fluorinated MgO(111), with 13.1 bridging F per nm², after adsorbing 8.7 HF per nm², 0.92 nm² cell by r2SCAN+rVV10 (remark: a rebuilt layer, which a real surface needn't reach; from a provisional projection) => mean ICOHP of the intact back bonds to F, O before the modification (lifted surface Mg bonded to 1 F of the added atoms) -1.31 eV, mean ICOHP of the intact back bonds to F, O after the modification (lifted surface Mg bonded to 1 F of the added atoms) -1.29 eV
restructured fluorinated hexagonal La2O3(0001) bearing F, with 0.8 O per nm² each replaced by 2 F, 1.20 nm² supercell by r2SCAN+rVV10 (remark: from a provisional projection) => bond-averaged ICOHP before surface treatment for the surviving backbonds to F and O of a surface La atom to which the treatment attaches 1 new F -3.12 eV, mean ICOHP of the unbroken La–F and La–O backbonds after surface modification (surface La bound to 1 of the added F atoms) -3.14 eV
a rearranged form of fluorinated α-Al2O3(1-102), with terminal F and bridging F, after adsorbing 3.3 HF per nm², 1.22 nm² cell by r2SCAN+rVV10 (remark: a rebuilt layer, which a real surface needn't reach; from a provisional projection) => bond-averaged ICOHP before surface treatment for the surviving backbonds to F and O of a surface Al atom to which the treatment attaches 1 new F -5.75 eV, mean ICOHP of the unbroken Al–F and Al–O backbonds after surface modification (surface Al bound to 1 of the added F atoms) -5.00 eV
pre-fluorinated wurtzite ZnO(10-10) (rearranged, F-bearing) that has lost 3.0 O/nm² and gained 2 F in place of each lost atom, 1.34 nm² supercell by r2SCAN+rVV10 (remark: a rebuilt layer, which a real surface needn't reach; from a provisional projection) => bond-averaged ICOHP before surface treatment for the surviving backbonds to F and O of a surface Zn atom to which the treatment attaches 1 new F -1.95 eV